Calculated properties

Q: What does DFT-PBEsol give for WCl3 (R-3c) (remark: doubtful: a missing or small moment may come from starting with too little spin, or none)?
A: The DOS within ~0.2 eV of EF is 0.771 states/eV per atom.

Task: estimate the mBEEF result for ScRhNiZn (F-43m) (remark: doubtful: the average over energy may be far from the value at the Fermi level itself, and can even change the other way).
Answer: DOS within ~0.2 eV of EF 0.508 states/eV per atom

Q: What does DFT-PBEsol give for TiTaGaC (P-3m1)?
A: The DOS within ~0.2 eV of EF is 0.289 states/eV per atom.

Task: estimate the hybrid DFT (HSE06) result for Cu2Zn3 (P-3m1) (on the lattice of Cu2Al3).
Answer: DOS within ~0.2 eV of EF 0.314 states/eV per atom

Task: estimate the r2SCAN+rVV10 result for V3Co4Zn (R-3m).
Answer: DOS within ~0.2 eV of EF 0.601 states/eV per atom, spin polarization near the Fermi level 98.73 % and maximum atom-resolved spin moment 1.420 μ_B

Task: estimate the DFT (r2SCAN) result for Au2Pd2In (C2/m) (on the lattice of Au2Cu2In).
Answer: DOS within ~0.2 eV of EF 0.325 states/eV per atom and direction-averaged ρλ 8.817 10⁻¹⁶ Ω m²

Task: estimate the WC result for TiMoPtNi (Pmmm) (using the VMoPtNi cell parameters).
Answer: DOS within ~0.2 eV of EF 0.741 states/eV per atom, ⟨vF⟩ 4.022 10⁵ m/s and maximum atom-resolved spin moment 0.000 μ_B

Q: What does HSE03 give for InSn (Pm-3m)?
A: The DOS within ~0.2 eV of EF is 0.437 states/eV per atom and the ⟨vF⟩ is 15.25 10⁵ m/s.

Q: What does DFT (r2SCAN) give for CoTeI (Pmmn)?
A: The DOS within ~0.2 eV of EF is 0.340 states/eV per atom.

Task: estimate the DFT (LDA) result for TiVS2Te2 (P-6m2).
Answer: DOS within ~0.2 eV of EF 1.003 states/eV per atom, spin polarization near the Fermi level 8.33 % and maximum atom-resolved spin moment 0.578 μ_B

Q: What does HSEsol give for CaLiAl (P-62m) (on the lattice of CaMgAl) (remark: doubtful)?
A: The DOS within ~0.2 eV of EF is 0.804 states/eV per atom.

Task: estimate the SG4 result for Ta3W2V (P4/mmm).
Answer: DOS within ~0.2 eV of EF 1.024 states/eV per atom

Q: What does hybrid DFT (HSE06) give for LuCoPO (P4/nmm) (-1.5% equibiaxial strain in (001))?
A: The DOS within ~0.2 eV of EF is 0.143 states/eV per atom, the spin polarization near the Fermi level is 34.21 %, the maximum atom-resolved spin moment is 0.714 μ_B, the strain energy is 4.873 meV per atom and the average in-plane normal stress (+ tensile, − compressive) is -3.627 GPa.

Task: estimate the AM05 result for Ga2NAs (R3m) (at 3 gigapascals).
Answer: DOS within ~0.2 eV of EF 0.121 states/eV per atom

Q: What does SCAN give for ordered CuS0.5Te0.5 (P-4m2)?
A: The DOS within ~0.2 eV of EF is 0.546 states/eV per atom and the ⟨vF⟩ is 5.153 10⁵ m/s.

Task: estimate the DFT (r2SCAN) result for Ta2WRu2 (I4mm) (on the lattice of Ta2WMo2).
Answer: DOS within ~0.2 eV of EF 1.294 states/eV per atom, direction-averaged ωp 3.803 eV, basal-plane Drude plasma energy ħω_p 3.909 eV, ħω_p,c 3.581 eV, direction-averaged ρλ 9.165 10⁻¹⁶ Ω m² and basal-plane resistivity scaling figure of merit (ρ0λ) 8.695 10⁻¹⁶ Ω m²